Simulation summary

UV2 (Fd-3m), +1.5% uniaxial strain along [001]
functional: r²SCAN
density: 11.71 g/cm³
mean distance to the nearest neighbour: 2.706 Å
shortest distance from U to its first shell of neighbours: 3.003 Å
longest distance from U to its first shell of neighbours: 3.152 Å
mean transverse strain: -0.465 %